DFT results

GaCrS3 (space group #62) | r2SCAN meta-GGA | mean Bader basin volume (Ga) 12.4 Å³ | mean Bader basin volume (Cr) 9.8 Å³ | mean Bader basin volume (S) 26.8 Å³
IrTe2S6 (space group #12) | r2SCAN+rVV10 | mean Bader basin volume (Ir) 15.5 Å³ | mean Bader basin volume (Te) 20.2 Å³ | mean Bader basin volume (S) 24.8 Å³
Ba2Au3In2 (space group #12) | r2SCAN meta-GGA | mean Bader basin volume (Ba) 29.1 Å³ | mean Bader basin volume (Au) 35.5 Å³ | mean Bader basin volume (In) 25.5 Å³
Rb5SI2Br (space group Cmcm) | r2SCAN+rVV10 | mean Bader basin volume (Rb) 30.9 Å³ | mean Bader basin volume (S) 46.9 Å³ | mean Bader basin volume (I) 63.5 Å³ | mean Bader basin volume (Br) 48.4 Å³